With PBEsol, we obtain for MnRu3Ge4 (R3, rhombohedral) a net moment of 0.32 μB/atom. Calculations on Fe10CoPd (C2/m) (+1% uniaxial strain along [010]) with r2SCAN+rVV10 yield a net moment of 2.49 μB/atom. With LDA, we obtain for HgCoC4N4Se4 (I-4) (+1.6% biaxial strain in the (001) plane) a net moment of 0.21 μB/atom. With r2SCAN, we obtain for CaCoSb2 (P4/nmm) a net moment of 0.23 μB/atom.